First-principles data

Compound, Space group, Case, Functional, Remark, Result, lab value
Al1 Ir2 Mg1 Y2, "Pmma, #51", "superlattice, 2/2 stacking", r²SCAN+rVV10, doubtful: it includes the strain energy of another functional's geometry, formation enthalpy -0.73 eV per atom, -
Ta2MoWCN, Pm, 1 + 1 superlattice, revPBE, -, DOS within ~0.4 eV of EF 0.476 states/eV per atom, -
alpha-Cr, -, -, DFT (PBE), -, DOS within ~0.4 eV of EF 0.734 states/eV per atom; orientationally averaged unscreened plasma frequency 7.321 eV; ρ × λ (directional average) 5.763 10⁻¹⁶ Ω m², -
zinc-blende GaAs, F-43m, -, GW (G0W0@PBE), -, calculated band-gap energy 0.96 eV, "band gap = 1.42 eV (cubic, direct)"
Se4 Ti1 W1, "P6̄m2, #187", -, DFT-LDA, -, DOS within ~0.4 eV of EF 0.337 states/eV per atom, -
Hf1 S1 Se1, "P3m1, #156", "superlattice, 1/1 stacking", r²SCAN+rVV10, -, volume per atom 23.7 A^3/atom, -
chalcopyrite CuGaS₂, "I4̄2d, #122", -, BLYP, doubtful: it includes the strain energy of another functional's geometry, formation enthalpy -0.59 eV per atom, -
K1 Li2 Na1 Te2, "Pccm, #49", "superlattice, 2/2 stacking", DFT (PBEsol), -, average distance from Na to its 9 nearest neighbors 3.381 Å, -
PtSSe, -, "sheet, two layers, parallel, S over Se", PBE+D3(BJ), -, bilayer binding energy 0.285 J/m², -
In3GaAs2P2, R3m, 1 + 1 superlattice, PET-OMat-S (machine-learned potential), -, volume per atom 26.6 A^3/atom, -
In3 N1 P1 Sb1, "P3m1, #156", -, DFT (PBEsol), -, DOS within ~0.4 eV of EF 0.223 states/eV per atom, -
Pb1 Se1, -, 2D sheet, hybrid DFT (HSE06), -, calculated band-gap energy 2.73 eV, -
Co1 Cu2 Ni1 Ti4, "P4mm, #99", "superlattice, 1/1 stacking", DFT (PBEsol), -, total magnetic moment per atom 0.12 μB/atom, -
Mo1 Se8 Ti2 W1, "P6̄m2, #187", "superlattice, 2/2 stacking", r²SCAN+D3(BJ), -, volume per atom 21.2 A^3/atom, -
InGaSe2, -, "sheet, two layers, turned 180°, Se over Se", PBE0@PBE, -, calculated minimum direct band gap 2.621 eV, -
B1 In1 P2, "P4̄m2, #115", -, PET-MAD-S 1.6 (machine-learned potential), -, volume per atom 17.8 A^3/atom, -